Calculated properties

HSE06 (relaxed in HSE06) run on interstitial H in amorphous InGaZnO4 (cooled at 3 K/ps) (remark: a learned potential made the glass; not checked against measurements; only 11 of 32 sites gave a value; in r2SCAN it would probably ionise first at some sites; a larger cell would probably lower r2SCAN's barrier at most sites) finished: SD over sites of the lowest one-hop barrier from H on a metal to a hydroxyl, charge state -1 = 0.47 eV
HSE06 (relaxed in HSE06) run on an O vacancy holding two H in amorphous In2O3 (remark: a learned potential made the glass; not checked against measurements; in r2SCAN it would probably ionise first at some sites) finished: site-to-site standard deviation of the lowest H hopping barrier, metal-to-metal hops, q = 0 = 0.46 eV
DFT-HSE06 run on O vacancy occupied by two H in amorphous In-Zn oxide with In:Zn = 2:1 (remark: a learned potential made the glass; not checked against measurements; in r2SCAN it would probably ionise first at some sites) finished: site-to-site standard deviation of the lowest H hopping barrier, metal-to-metal hops, q = 0 = 0.50 eV
DD-PBE0 run on O vacancy occupied by a single H atom in amorphous In-Ga-Zn-O (In:Ga:Zn = 1:1:2) (remark: a learned potential made the glass; not checked against measurements) finished: SD over sites of the lowest one-hop barrier from H on a metal to a hydroxyl, charge state +1 = 0.33 eV, site-to-site standard deviation of the lowest H hopping barrier, metal-to-metal hops, q = +1 = 0.76 eV
DFT-HSE06 run on an O vacancy holding two H in amorphous Ga-Zn oxide (Ga:Zn = 1:2) (remark: a learned potential made the glass; not checked against measurements) finished: site-to-site standard deviation of the lowest H hopping barrier, metal-to-metal hops, q = 0 = 0.27 eV, std. dev. over sites of the min. single-hop barrier height, 2 H on metals → H on metal + OH, q = 0 = 0.35 eV, site-to-site spread (1σ) in the lowest elementary-step reaction barrier from two metal-coordinated H to H₂ at charge 0 = 0.42 eV
DFT-r2SCAN run on an O vacancy holding two H in amorphous In-Zn oxide (In:Zn = 1:5) (remark: a learned potential made the glass; not checked against measurements; in r2SCAN it would probably ionise first at some sites) finished: site-to-site standard deviation of the lowest H hopping barrier, metal-to-metal hops, q = 0 = 0.19 eV
DD-PBE0 run on interstitial H in amorphous In-Ga-Zn oxide (In:Ga:Zn = 1:2:1) (remark: a learned potential made the glass; not checked against measurements) finished: standard deviation over sites of the lowest single-hop barrier for proton transfer to another O, charge +1 = 0.31 eV
DFT-r2SCAN run on an O vacancy holding two H in amorphous Ga-Zn oxide (Ga:Zn = 5:1) (remark: a learned potential made the glass; not checked against measurements) finished: site-to-site standard deviation of the lowest H hopping barrier, metal-to-metal hops, q = 0 = 0.29 eV, std. dev. over sites of the min. single-hop barrier height, 2 H on metals → H on metal + OH, q = 0 = 0.28 eV, site-to-site spread (1σ) in the lowest elementary-step reaction barrier from two metal-coordinated H to H₂ at charge 0 = 0.30 eV
HSE06 (relaxed in HSE06) run on hydrogen interstitial defect in a-In-Ga-O, In/Ga = 3/1 (remark: a learned potential made the glass; not checked against measurements; in r2SCAN it would probably ionise first at some sites) finished: site-to-site standard deviation of the lowest H hopping barrier, metal-to-metal hops, q = -1 = 0.33 eV
DD-PBE0 run on interstitial H in amorphous In-Ga-Zn oxide (In:Ga:Zn = 1:1:4) (remark: a learned potential made the glass; not checked against measurements) finished: standard deviation over sites of the lowest single-hop barrier for proton transfer to another O, charge +1 = 0.26 eV
DFT-r2SCAN run on missing oxygen atom in amorphous In-Ga oxide with an In-to-Ga atomic ratio of 1:2 (remark: a learned potential made the glass; not checked against measurements) finished: standard deviation across sites of the minimum activation energy for a single vacancy jump, in the +2 charge state = 0.43 eV
DD-PBE0 run on interstitial H in amorphous In-Ga-Zn oxide (In:Ga:Zn = 1:4:1) (remark: a learned potential made the glass; not checked against measurements) finished: standard deviation over sites of the lowest single-hop barrier for proton transfer to another O, charge +1 = 0.26 eV
DFT-r2SCAN run on an O vacancy holding one H in amorphous Ga-Zn oxide (Ga:Zn = 1:1) (remark: a learned potential made the glass; not checked against measurements) finished: SD over sites of the lowest one-hop barrier from H on a metal to a hydroxyl, charge state +1 = 0.26 eV, site-to-site standard deviation of the lowest H hopping barrier, metal-to-metal hops, q = +1 = 0.77 eV
HSE06 (relaxed in HSE06) run on missing oxygen atom in amorphous In-Zn oxide with an In-to-Zn atomic ratio of 5:1 (remark: a learned potential made the glass; not checked against measurements) finished: standard deviation across sites of the minimum activation energy for a single vacancy jump, in the +2 charge state = 0.29 eV
DFT-r2SCAN run on V_O defect in amorphous In-Ga-Zn oxide, In/Ga/Zn = 4/1/1 (remark: a learned potential made the glass; not checked against measurements) finished: standard deviation across sites of the minimum activation energy for a single vacancy jump, in the +2 charge state = 0.26 eV
HISS run on an O vacancy holding two H in amorphous In-Ga-Zn oxide (In:Ga:Zn = 3:1:2) (remark: a learned potential made the glass; not checked against measurements; in r2SCAN it would probably ionise first at some sites) finished: site-to-site standard deviation of the lowest H hopping barrier, metal-to-metal hops, q = 0 = 0.24 eV
HSE06 (relaxed in HSE06) run on O vacancy occupied by a single H atom in amorphous In-Ga-Zn-O (In:Ga:Zn = 5:1:6) (remark: a learned potential made the glass; not checked against measurements; in r2SCAN it would probably ionise first at some sites) finished: SD over sites of the lowest one-hop barrier from H on a metal to a hydroxyl, charge state +1 = 0.32 eV, site-to-site standard deviation of the lowest H hopping barrier, metal-to-metal hops, q = +1 = 0.43 eV
HISS run on a-In-Ga-Zn-O (In:Ga:Zn = 5:1:3) containing an H_i defect (remark: a learned potential made the glass; not checked against measurements; in r2SCAN it would probably ionise first at some sites; a larger cell would probably lower r2SCAN's barrier at some sites) finished: site-to-site standard deviation of the lowest H hopping barrier, metal-to-metal hops, q = -1 = 0.35 eV
DFT-HSE06 run on V_O filled by one H in amorphous Ga-Zn-O, Ga:Zn = 2:1 (remark: a learned potential made the glass; not checked against measurements) finished: SD over sites of the lowest one-hop barrier from H on a metal to a hydroxyl, charge state +1 = 0.32 eV, site-to-site standard deviation of the lowest H hopping barrier, metal-to-metal hops, q = +1 = 0.65 eV
HISS run on V_O defect in amorphous In-Ga-Zn oxide, In/Ga/Zn = 2/1/2 (remark: a learned potential made the glass; not checked against measurements) finished: standard deviation across sites of the minimum activation energy for a single vacancy jump, in the +2 charge state = 0.34 eV
HISS run on a-In-Ga-Zn-O (In:Ga:Zn = 2:2:1) containing an H_i defect (remark: a learned potential made the glass; not checked against measurements; in r2SCAN it would probably ionise first at some sites) finished: site-to-site standard deviation of the lowest H hopping barrier, metal-to-metal hops, q = -1 = 0.36 eV
HISS run on hydrogen interstitial defect in a-In-Zn-O, In/Zn = 1/1 (remark: a learned potential made the glass; not checked against measurements) finished: standard deviation over sites of the lowest single-hop barrier for proton transfer to another O, charge +1 = 0.31 eV
DD-PBE0 run on hydrogen interstitial defect in a-In-Zn-O, In/Zn = 1/2 (remark: a learned potential made the glass; not checked against measurements; only 5 of 28 sites gave a value; in r2SCAN it would probably ionise first at some sites; a larger cell would probably lower r2SCAN's barrier at most sites) finished: SD over sites of the lowest one-hop barrier from H on a metal to a hydroxyl, charge state -1 = 0.14 eV
DFT-r2SCAN run on O vacancy occupied by two H in amorphous Ga-Zn oxide with Ga:Zn = 1:5 (remark: a learned potential made the glass; not checked against measurements) finished: site-to-site standard deviation of the lowest H hopping barrier, metal-to-metal hops, q = 0 = 0.43 eV, std. dev. over sites of the min. single-hop barrier height, 2 H on metals → H on metal + OH, q = 0 = 0.40 eV, site-to-site spread (1σ) in the lowest elementary-step reaction barrier from two metal-coordinated H to H₂ at charge 0 = 0.42 eV